Sr4Ru6O18Cl (I23) by DFT-r2SCAN → electrons per atom (filled shells, Ru 4d) 5.6, band centre from the Fermi level (filled shells, Ru 4d) -4.92 eV, electrons per atom (filled shells, Cl 3p) 5.7, band centre from the Fermi level (filled shells, Cl 3p) -3.38 eV, electrons per atom (filled shells, O 2p) 4.9, band centre from the Fermi level (filled shells, O 2p) -4.26 eV
Rb2CmO3 (C2/m) by DFT-r2SCAN → electrons per atom (filled shells, Rb 4p) 5.9, band centre from the Fermi level (filled shells, Rb 4p) -10.75 eV, electrons per atom (filled shells, Cm 6d) 1.4, band centre from the Fermi level (filled shells, Cm 6d) -2.81 eV, electrons per atom (filled shells, Cm 5f) 6.9, band centre from the Fermi level (filled shells, Cm 5f) -1.98 eV
Cu2PSe4 (I-42m) by DFT-r2SCAN → electrons per atom (filled shells, Cu 3d) 9.7, band centre from the Fermi level (filled shells, Cu 3d) -2.23 eV, electrons per atom (filled shells, P 3p) 3.0, electrons per atom (filled shells, Se 4p) 4.5, band centre from the Fermi level (filled shells, Se 4p) -3.16 eV
Th6Cd7 (Pbam) by DFT-r2SCAN → electrons per atom (filled shells, Th 6d) 3.4, band centre from the Fermi level (filled shells, Th 6d) -1.43 eV, electrons per atom (filled shells, Th 5f) 0.4, band centre from the Fermi level (filled shells, Th 5f) -0.87 eV, electrons per atom (filled shells, Cd 4d) 9.9, band centre from the Fermi level (filled shells, Cd 4d) -8.99 eV
Ra4Au (Pm-3m) by DFT-r2SCAN → electrons per atom (filled shells, Au 5d) 9.8, band centre from the Fermi level (filled shells, Au 5d) -4.78 eV
Y2Pd4ZnSi3 (P-4m2) by DFT-r2SCAN → electrons per atom (filled shells, Si 3p) 3.0, band centre from the Fermi level (filled shells, Si 3p) -3.37 eV
Gd4Ni6Al23 (C2/m) by DFT-r2SCAN → electrons per atom (filled shells, Al 3p) 2.2, band centre from the Fermi level (filled shells, Al 3p) -3.80 eV
RbPuIrO6 (C2/m) by r2SCAN+U → electrons per atom (filled shells, Ir 5d) 6.1, band centre from the Fermi level (filled shells, Ir 5d) -4.90 eV, electrons per atom (filled shells, O 2p) 4.7, band centre from the Fermi level (filled shells, O 2p) -3.43 eV
Ti6MoRu (I4/mmm) by DFT-r2SCAN → electrons per atom (filled shells, Ti 3d) 2.9, band centre from the Fermi level (filled shells, Ti 3d) -1.30 eV, electrons per atom (filled shells, Mo 4d) 5.6, band centre from the Fermi level (filled shells, Mo 4d) -1.74 eV, electrons per atom (filled shells, Ru 4d) 7.4, band centre from the Fermi level (filled shells, Ru 4d) -2.66 eV
Sr3Ga2S6 (C2/c) by DFT-r2SCAN → electrons per atom (filled shells, Ga 4s) 0.9, band centre from the valence band top (filled shells, Ga 4s) -7.44 eV, electrons per atom (filled shells, Ga 4p) 1.8, electrons per atom (filled shells, S 3p) 5.0, band centre from the valence band top (filled shells, S 3p) -1.65 eV
AuPb2 (I4/mcm) by DFT-r2SCAN → electrons per atom (filled shells, Au 5d) 9.7, band centre from the Fermi level (filled shells, Au 5d) -4.54 eV, electrons per atom (filled shells, Pb 6s) 1.8, band centre from the Fermi level (filled shells, Pb 6s) -8.17 eV, electrons per atom (filled shells, Pb 6p) 2.3, band centre from the Fermi level (filled shells, Pb 6p) -2.96 eV
C6H16Cl2N4O10 (P2_1/c) by r2SCAN+rVV10 → electrons per atom (filled shells, C 2p) 2.6, band centre from the valence band top (filled shells, C 2p) -5.34 eV, electrons per atom (filled shells, H 1s) 0.6, band centre from the valence band top (filled shells, H 1s) -6.23 eV, electrons per atom (filled shells, O 2p) 4.7, band centre from the valence band top (filled shells, O 2p) -3.58 eV
CaPd6Ge4 (P-6m2) by DFT-r2SCAN → electrons per atom (filled shells, Pd 4d) 9.3, band centre from the Fermi level (filled shells, Pd 4d) -3.75 eV, electrons per atom (filled shells, Ge 4s) 1.5, band centre from the Fermi level (filled shells, Ge 4s) -9.26 eV, electrons per atom (filled shells, Ge 4p) 2.9, band centre from the Fermi level (filled shells, Ge 4p) -3.96 eV
CsGeH (P21/m) by r2SCAN+rVV10 → electrons per atom (filled shells, Cs 5p) 5.9, band centre from the valence band top (filled shells, Cs 5p) -10.00 eV, electrons per atom (filled shells, Ge 4s) 1.5, band centre from the valence band top (filled shells, Ge 4s) -7.81 eV, electrons per atom (filled shells, Ge 4p) 3.0, band centre from the valence band top (filled shells, Ge 4p) -2.39 eV
Ba2Au5Ga (I4mm) by DFT-r2SCAN → electrons per atom (filled shells, Ga 4p) 2.6, band centre from the Fermi level (filled shells, Ga 4p) -3.25 eV
Sc4SiTeSe2 (P2/m) by DFT-r2SCAN → electrons per atom (filled shells, Sc 3d) 1.9, band centre from the Fermi level (filled shells, Sc 3d) -2.89 eV, electrons per atom (filled shells, Si 3p) 3.4, band centre from the Fermi level (filled shells, Si 3p) -2.21 eV, electrons per atom (filled shells, Te 5s) 1.7, band centre from the Fermi level (filled shells, Te 5s) -12.72 eV
Pd8Au2P (Immm) by DFT-r2SCAN → electrons per atom (filled shells, Pd 4d) 9.3, band centre from the Fermi level (filled shells, Pd 4d) -2.50 eV, electrons per atom (filled shells, Au 5d) 9.7, band centre from the Fermi level (filled shells, Au 5d) -4.00 eV, electrons per atom (filled shells, P 3p) 3.2, band centre from the Fermi level (filled shells, P 3p) -5.70 eV
MnIrSb6 (C2/m) by r2SCAN+rVV10 → electrons per atom (filled shells, Mn 3d) 5.7, band centre from the Fermi level (filled shells, Mn 3d) -3.12 eV, electrons per atom (filled shells, Ir 5d) 8.2, band centre from the Fermi level (filled shells, Ir 5d) -3.36 eV, electrons per atom (filled shells, Sb 5s) 1.7, band centre from the Fermi level (filled shells, Sb 5s) -9.69 eV
Rb10O3Br4 (I4/mmm) by r2SCAN+rVV10 → electrons per atom (filled shells, Rb 4p) 6.0, band centre from the valence band top (filled shells, Rb 4p) -11.84 eV, electrons per atom (filled shells, O 2p) 5.4, band centre from the valence band top (filled shells, O 2p) -0.60 eV, electrons per atom (filled shells, Br 4p) 5.7, band centre from the valence band top (filled shells, Br 4p) -4.25 eV
BaTe4O9 (C2/c) by DFT-r2SCAN → electrons per atom (filled shells, O 2p) 5.0, band centre from the valence band top (filled shells, O 2p) -2.72 eV
C9H17B9FeO2 (P-1) by r2SCAN+rVV10 → electrons per atom (filled shells, C 2p) 2.7, band centre from the valence band top (filled shells, C 2p) -5.38 eV, electrons per atom (filled shells, O 2p) 4.4, band centre from the valence band top (filled shells, O 2p) -6.55 eV
Lu2Mn2O7 (Fd-3m) by r2SCAN+U → electrons per atom (filled shells, O 2p) 4.9, band centre from the valence band top (filled shells, O 2p) -2.61 eV
LaNiSb (P6_3/mmc) by DFT-r2SCAN → electrons per atom (filled shells, La 5d) 2.1, band centre from the Fermi level (filled shells, La 5d) -2.50 eV, electrons per atom (filled shells, La 4f) 0.2, band centre from the Fermi level (filled shells, La 4f) -1.64 eV, electrons per atom (filled shells, Ni 3d) 9.0, band centre from the Fermi level (filled shells, Ni 3d) -1.54 eV
SrAgGe (P-6m2) by DFT-r2SCAN → electrons per atom (filled shells, Ag 4d) 9.8, band centre from the Fermi level (filled shells, Ag 4d) -5.01 eV, electrons per atom (filled shells, Ge 4s) 1.7, band centre from the Fermi level (filled shells, Ge 4s) -8.18 eV, electrons per atom (filled shells, Ge 4p) 3.7, band centre from the Fermi level (filled shells, Ge 4p) -1.76 eV
LaCeSe3 (Pnma) by r2SCAN+rVV10 → electrons per atom (filled shells, La 5d) 1.8, electrons per atom (filled shells, La 4f) 0.2, band centre from the valence band top (filled shells, La 4f) -2.38 eV, electrons per atom (filled shells, Ce 5d) 1.8, electrons per atom (filled shells, Ce 4f) 1.2, band centre from the valence band top (filled shells, Ce 4f) -0.24 eV
LiRh3 (Imm2) by DFT-r2SCAN → electrons per atom (filled shells, Rh 4d) 8.2, band centre from the Fermi level (filled shells, Rh 4d) -2.65 eV
Zr2NbB6 (P6/mmm) by DFT-r2SCAN → electrons per atom (filled shells, Zr 4d) 3.0, band centre from the Fermi level (filled shells, Zr 4d) -4.22 eV, electrons per atom (filled shells, Nb 4d) 4.0, band centre from the Fermi level (filled shells, Nb 4d) -4.11 eV, electrons per atom (filled shells, B 2p) 2.5, band centre from the Fermi level (filled shells, B 2p) -5.43 eV
C18H26N6O10 (P-1) by r2SCAN+rVV10 → electrons per atom (filled shells, N 2p) 3.3, band centre from the valence band top (filled shells, N 2p) -5.29 eV
Mg3Ag (P63/mmc) by DFT-r2SCAN → electrons per atom (filled shells, Ag 4d) 9.9, band centre from the Fermi level (filled shells, Ag 4d) -5.28 eV
La5NiZn2 (Pbam) by DFT-r2SCAN → electrons per atom (filled shells, La 5d) 2.5, band centre from the Fermi level (filled shells, La 5d) -1.31 eV, electrons per atom (filled shells, La 4f) 0.2, band centre from the Fermi level (filled shells, La 4f) -1.13 eV, electrons per atom (filled shells, Ni 3d) 8.8, band centre from the Fermi level (filled shells, Ni 3d) -2.45 eV
ScTiIrZn (F-43m) by DFT-r2SCAN → electrons per atom (filled shells, Zn 3d) 9.9, band centre from the Fermi level (filled shells, Zn 3d) -7.57 eV
LaYAl2 (Imm2) by DFT-r2SCAN → electrons per atom (filled shells, La 5d) 2.4, band centre from the Fermi level (filled shells, La 5d) -1.55 eV, electrons per atom (filled shells, La 4f) 0.1, band centre from the Fermi level (filled shells, La 4f) -1.01 eV, electrons per atom (filled shells, Y 4d) 2.0, band centre from the Fermi level (filled shells, Y 4d) -1.48 eV